Simulation summary

crystal  system  method  result
one N atom on a free-standing trigonal-prismatic (1H) WS2 monolayer with one missing S in each face at the closest possible spacing  landing-site geometry  r²SCAN+rVV10  calculated HOMO–LUMO gap at the Γ point in a periodic sheet of 79 atoms 0.46 eV
one S atom on free-standing monolayer 1H-MoS2 with O in place of one S of the upper face  where it settles when brought in from above  r²SCAN+rVV10  calculated HOMO–LUMO gap at the Γ point in a periodic sheet of 81 atoms 1.68 eV